DFT results

At the HSE06 level, MnPtTeO$_{6}$ in P$\bar{3}$1c shows a max. abs. magnetic moment per Mn atom (within atomic spheres) of 4.32 μB.

According to r2SCAN+SOC, MgNi$_{4}$Rh in F$\bar{4}$3m has a spin magnetization of 0.48 T.

According to r2SCAN, TiCo5Ga2 in I4/mmm has an average volume per atom of 12.0 A^3/atom.

According to r2SCAN, Fe$_{2}$GaSi in P4/mmm has a rigidity modulus of 124 GPa, a Young's modulus of elasticity of 316 GPa, a transverse contraction ratio of 0.28, a density of 8.00 g/cm^3, a bulk modulus of 235 GPa and an elastic anisotropy index Aᵁ of 0.23.